Calculated properties

monoclinic AlNa₂ScTe₄ (P2/m, #10) by PET-OMat-S (machine-learned potential) (remark: without LO-TO splitting) → maximum zone-center phonon frequency (no LO-TO splitting) 279 cm⁻¹
Mg3Hg4STe6 (R3m) by PET-OMAD-S (machine-learned potential) (remark: without LO-TO splitting) → maximum zone-center phonon frequency (no LO-TO splitting) 265 cm⁻¹